Calculations on the C(i) defect in CaB2C2 (#140) with r2SCAN with HSE06 band edges yield a number of unpaired electrons in the +2 charge state of 0.00, a number of unpaired electrons in the 0 charge state of 0.00 and a number of unpaired electrons in the -1 charge state of 1.

With HSE06 hybrid DFT, we obtain for interstitial Te in Zn4TeSe3 (P-43m) a ZPL (e⁻ capture at q = +1) of 1.66 eV, a relaxation energy for electron capture in charge state +1 of 0.28 eV, an average phonon energy ⟨ħω⟩ for electron trapping at a defect of charge +1 of 21 meV, a lower bound to the Huang-Rhys S factor for electron capture at a centre in charge state +1 of 12.9, a configuration-coordinate crossing-point barrier for electron capture by the +1 charge state of 1.75 eV and a PL peak position for radiative electron capture by the +1 charge state of 1.39 eV.